Simulation summary

Q: What does HSE06 ΔSCF on r2SCAN geometries give for Si on As's site next to a vacancy of Ga in zinc-blende GaAs in F-43m (charge -2, atom: As with 3 Ga at 2.42 to 2.45 Å, 2.2 Å from the defect) (remark: such values missed their lab check; one k-point can split like atoms by about 0.3 eV)?
A: The ΔBE(As 3d) vs. defect-free bulk is -1.10 eV.